Simulation summary

crystal	symmetry	method	remark	formation energy [eV/atom]
In₂Ta₃Zr₃	I4mm	r²SCAN	-	-0.1
Cu₅AgNi	R3m	r²SCAN	-	0.1
Mg2Cd2ZnO5	Cm	r²SCAN	doubtful: it includes the strain energy of another functional's geometry	-1.9
GaAuSeTe	P6̄m2	BEEF-vdW	-	-0.1